C8H18N2Se4 [C2/m], on the lattice of C8H18N2S4 by rVV10 → mean electron mass 1.41 electron masses
PbIn2Te4 [I422] by hybrid DFT (HSE06) → mean electron mass 0.16 electron masses
SnZnO2 [P21/m] by rev-vdW-DF2 → mean electron mass 0.43 electron masses
SrO [P63/mmc], -2% biaxial strain in the (11-20) plane by DFT (LDA) (remark: doubtful) → mean electron mass 0.69 electron masses [expt.: unstrained SrO (Fm-3m): electron mass 0.77 m_e (polaron, Hall mobility)]